Task: estimate the r²SCAN on HSE06 geometries result for the H–C complex (H_i–C_Si) in Si-I (charge 0, spin 1/2, about C3v symmetry, nucleus: Si with 1 H at 2.14 Å and 3 Si at 2.31 Å, with the most spin).
Answer: local spin population from Voronoi analysis 0.430 electrons

Q: What does DD-PBE0 on HSE06 geometries give for the C–C complex (C_O–C_O) in m-HfO2 (charge -1, spin 1/2, on the O site with 4 Hf at a mean 2.20 Å and the O site with 3 Hf at a mean 2.08 Å, about C1 symmetry, nucleus: Hf with 6 O at 2.10 to 2.20 Å and 1 C at 2.35 Å, 2.93 Å from the atom with the most spin)?
A: The local spin population from Voronoi analysis is 0.060 electrons.

Q: What does DFT-HSE06 give for Mg on the Si site in 4H-SiC (4H polytype, charge 0, spin 1, on the quasi-cubic site of Si, about Cs symmetry, nucleus: Si with 4 C at 1.85 to 1.89 Å, 1.85 Å from the atom with the most spin, mean of 2 alike)?
A: The local spin population from Voronoi analysis is 0.003 electrons, the atomic s spin population ρ_s (PAW sphere) is -0.003 electrons, the local p-channel spin population (PAW-sphere projection) is -0.005 electrons and the atomic d spin population ρ_d (PAW sphere) is 0.009 electrons.

Task: estimate the DFT-HSE06 result for Ga on the Si site in alpha-quartz SiO2 (P3_221) (charge +1, spin 1, about C1 symmetry, nucleus: Si with 4 O at 1.58 to 1.69 Å, 1.69 Å from the atom with the most spin, the lower in isotropic coupling's size of 2 such) (remark: HSE06, which gave the structure, may spread the hole too far).
Answer: local spin population from Voronoi analysis -0.016 electrons, atomic s spin population ρ_s (PAW sphere) -0.004 electrons, local p-channel spin population (PAW-sphere projection) -0.010 electrons and atomic d spin population ρ_d (PAW sphere) -0.006 electrons

Task: estimate the DFT-HSE06 result for Cr on the Si site in beta-Si3N4 (charge -1, spin 3/2, about Cs symmetry, nucleus: Cr with 4 N at 1.89 to 1.91 Å, part of the defect and with the most spin).
Answer: local spin population from Voronoi analysis 2.719 electrons, atomic s spin population ρ_s (PAW sphere) 0.022 electrons, local p-channel spin population (PAW-sphere projection) 0.038 electrons and atomic d spin population ρ_d (PAW sphere) 2.645 electrons